Task: estimate the PBEsol result for Sc8C5H3 (space group P-4m2).
Answer: theoretical density 3.56 g/cm³, E_compound − E_competing phases 46 meV atom⁻¹ and DOS at the Fermi level 0.43 per eV per atom

Q: What does HSE06 give for CdCN2 (space group R-3m)?
A: The theoretical VBM–CBM gap is 3.65 eV.

Q: What does HSE06 give for monoclinic TiAs2O5 (space group C2)?
A: The net spin moment is 0.00 μ_B/atom.

Task: estimate the HSE06 result for Zr5TiMo12O47Se (space group P1).
Answer: theoretical VBM–CBM gap 2.30 eV

Q: What does r2SCAN give for rhombohedral Bi2O3 (space group R-3)?
A: The net spin moment is 0.00 μ_B/atom.

Task: estimate the HSE06 result for MgBe3TeSe3 (space group Pmn21) (carriers: holes).
Answer: hole mass mh along the lowest-mass direction with the HSE06 hybrid functional 0.41 m0, HSE06-calculated hole mass mh along the highest-mass direction 1.21 m0, assured m*_DOS,h (HSE06) 0.58 m0, valence-band Nv*K* at the HSE06 level 0.9, assured HSE06 complexity factor for holes 0.9 and smallest HSE06 direct gap between the top two valence bands near the band edge 0.11 eV

Task: estimate the r2SCAN result for monoclinic ScTi5N4 (space group C2/m).
Answer: G 133 GPa and Young modulus 329 GPa

Q: What does r2SCAN give for trigonal Zr18SnAs9Te17 (space group P3m1) (remark: the magnetic order is undecided)?
A: The net spin moment is 0.03 μ_B/atom.

Q: What does r2SCAN+rVV10 give for a (1 1 0)-oriented surface of monoclinic K2SbOF5 (space group C2/m)?
A: The surface energy σ is 0.31 J m⁻².

Q: What does HSE06 give for monoclinic Cu6PtO8 (space group P2/m)?
A: The theoretical density is 6.29 g/cm³ and the E_compound − E_competing phases is 105 meV atom⁻¹.

Q: What does r2SCAN+rVV10 give for monoclinic PbYBi10OSe8 (space group Cm)?
A: The net spin moment is 0.00 μ_B/atom.

Task: estimate the RPA, on RPBE's structures result for a (0001)-oriented surface of 1T-RhTe2 (space group P-3m1) (sites: 1).
Answer: adsorption energy ΔE_ads of O at the random-phase approximation (RPA) level 2.48 eV, RPA adsorption energy of OH 0.84 eV and adsorption energy difference (O minus OH) in the random phase approximation 1.64 eV

Task: estimate the r2SCAN+rVV10 result for rhombohedral Li2BiTaO6 (space group R-3).
Answer: theoretical VBM–CBM gap 2.41 eV

Q: What does r2SCAN+rVV10 give for ZrNF (space group R-3m)?
A: The formation enthalpy is -2.76 eV per atom.

Task: estimate the r2SCAN+rVV10 result for rhombohedral InSnI3 (space group R-3).
Answer: theoretical minimum direct energy gap 1.40 eV and theoretical Eg (with SOC) 1.23 eV

Q: What does r2SCAN give for tetragonal BaCa8Y4Hf16Cu6Te12Se (space group P4/mmm)?
A: The G is 33 GPa and the Young modulus is 85 GPa.